We ran DFT (PBEsol) on monoclinic ordered Mg$_{0.25}$Zn$_{0.75}$O (Pc) and found that its E − E(Cc ordering) is -0.112 meV atom⁻¹.
When monoclinic AlGa$_{2}$Sb$_{3}$ (Cm) (Cm order) is calculated with HSE06 hybrid DFT (remark: doubtful: it includes the strain energy of another functional's geometry), the E − E(Cc ordering) is 0.194 meV atom⁻¹.
We ran HSEsol on monoclinic AlInScN$_{3}$ (P2$_{1}$) (remark: doubtful: it includes the strain energy of another functional's geometry) and found that its E − E(Cc ordering) is 0.357 meV atom⁻¹.
When triclinic AlGaYN$_{3}$ (P1) is calculated with DFT (PBE) (remark: doubtful: it includes the strain energy of another functional's geometry), the E − E(Cc ordering) is 1.732 meV atom⁻¹.
When orthorhombic Cu2GeSe3 (Imm2) is calculated with r2SCAN meta-GGA (remark: doubtful: it includes the strain energy of another functional's geometry), the E − E(Cc ordering) is -0.184 meV atom⁻¹.
When triclinic ordered NbAs$_{0.5}$P$_{0.5}$ (P1) is calculated with DFT (PBEsol), the E − E(Cc ordering) is 2.300 meV atom⁻¹.